First-principles data

According to r²SCAN, Mn3PtO (space group P-4m2) (+0.8% uniaxial strain along [110]) has a cell volume per atom of 13.5 Å3/atom.
According to GGA-PBEsol, CsSrCl3 (space group Cm) (-1.5% uniaxial strain along [100]) has a cell parameter a of 7.838 angstrom, a b lattice parameter of 8.024 angstrom, a length of lattice vector c of 5.643 angstrom, a density of 3.058 g cm⁻³, a mean NN distance of 2.981 angstrom and a shortest Cs nearest-neighbour distance of 3.681 angstrom.